- Na$_{5}$PF$_{2}$ (No. 123), at p = 12 GPa: r²SCAN+D3(BJ) volume 14.6 Å³ per atom
- WReS$_{2}$Se$_{2}$ (No. 160): PBE+D3(BJ) volume 18.4 Å³ per atom
- pyrochlore bismuth stannate (No. 227): DFT-PBEsol volume 13.6 Å³ per atom
- SiGe$_{7}$ (No. 156): GFN1-xTB (tight binding) volume 24.0 Å³ per atom